Simulation summary

NiSi2 (space group Fm-3m, No. 225), H trapped at a vacancy of Si
functional: DFT (r2SCAN)
remark: not checked against measurements
log10 of the vacancy concentration per host atom required to trap 50% of the H at 100 °C: -17.5
log10 of the vacancy concentration per host atom required to trap 50% of the H at 400 °C: -10.1
log10 of the vacancy concentration per host atom required to trap 50% of the H at 800 °C: -6.4